InGaS2 [P6_3mc], Pb-for-Ga substitution (PbGa), 25% Pb-doped | r²SCAN+D3(BJ) (remark: doubtful) | cell length c 16.12 Å | atomic volume change ΔΩ/Ω_0 2.906 %
AuGa2, (111) film, about 7 Å thick, with Al for the outermost Ga | GGA-PBE | electronic DOS in a window of about ±0.2 eV centered on the Fermi energy 0.407 states/eV per atom